Calculated properties

Formula, Space group, Method, Result
Ni15 Pd1 Ti4, "P4/mmm, no. 123", DFT (r2SCAN), site moments (Pd) 0.19 μB
Al2 Ge4 Y3, "C2/m, no. 12", DFT (r2SCAN), unscreened plasma energy of free electrons 2.79 eV; least unscreened plasma energy over polarisations 2.17 eV; lowest plasmon 15.23 eV; sunlight absorbed by an opaque piece 51 %; daylight through a 10 nm film 21 %; width of hyperbolic range 0.00 eV